Calculations on hafnium-site palladium (PdHf) in monoclinic HfO2 in P21/c (charge -3, spin 1/2, about C1 symmetry, nucleus: Hf with 7 O at 2.05 to 2.32 Å, 2.91 Å from the atom with the most spin) with r²SCAN on HSE06 geometries (remark: hardly checked against measurements for such a metal; the isotropic part lacks core polarization) yield an isotropic component of the ¹⁷⁷Hf hyperfine tensor of -4.53 MHz and an axial part (A∥ − A_iso)/2 of the ¹⁷⁷Hf hyperfine tensor of 0.26 MHz.